First-principles data

Al5AuPtLa (010) (space group No. 44), 10.9 Å thick film / vdW-DF-cx / E_vac − E_F 3.86 eV
Sn3Au3In (10-11) (space group No. 148), 13.1 Å thick film / GGA-PBEsol / E_vac − E_F 4.34 eV
ZnPd2CoSc4 (10-10) (space group No. 166), 5.3 Å thick film / HSE / E_vac − E_F 3.35 eV
Zr4C2SbS (11-20) (space group No. 187), 6.8 Å thick film / r2SCAN+SOC / E_vac − E_F 3.58 eV
PdBaTe (100) (space group No. 109), 9.2 Å thick film / r²SCAN / E_vac − E_F 2.78 eV
InZr2 (100) (space group No. 12), 11.5 Å thick film / v2-sregTM / E_vac − E_F 4.44 eV
Co5W (10-10) (space group No. 189), 3.8 Å thick film / HSE (remark: doubtful: the run may have ended in a false, metastable or unconverged electronic or spin state) / E_vac − E_F 4.32 eV
Zn4PtHf5 (101) (space group No. 123), 9.7 Å thick film / GGA-PBEsol / E_vac − E_F 4.21 eV